First-principles data

elementary step SiH2F* → SiH2* + F* on the Si-terminated ZrSi2(021) surface, axes c < a < b | rev-vdW-DF2 | breaking F-Si bond distance at the TS 2.54 Å | TS imaginary mode frequency with a frozen slab (absolute value) 151 cm-1 | net Bader charge of the adsorbate at the transition state -0.84 e | E_ZPE(TS) − E_ZPE(IS) -0.05 eV
the reaction SiF4* → SiF3* + F* on Pt(111) | rev-vdW-DF2 | breaking F-Si bond distance at the TS 2.20 Å | TS imaginary mode frequency with a frozen slab (absolute value) 140 cm-1 | net Bader charge of the adsorbate at the transition state -0.11 e | E_ZPE(TS) − E_ZPE(IS) -0.04 eV